Calculated properties

[DFT-r2SCAN] (100) germanium substrate, originally bare with buckled dimers in a p(2×2) pattern, that has taken up 3.1 × 10¹⁴ O atoms cm⁻², recoil ejection of Ge from the surface, kick along the outward normal to the Ge atom, which has 1 Ge-Ge and 3 Ge-O bonds to the surface and is outermost, 1.28 nm² cell at 0 K: length of its Ge-Ge bond to the surface (before the kick) = 2.99 Å, mean Ge–O anchoring bond length, pre-kick = 1.98 Å, average Bader charge on the bonded O neighbours prior to recoil = -1.22 e